DFT results

## Co2Ni (P-3m1)
DFT-PBEsol results
net spin moment: 1.3 Bohr magnetons per atom

## Zr4ZnSn (I422)
PET-OMat-S (machine-learned potential) results
bulk modulus K: 100 GPa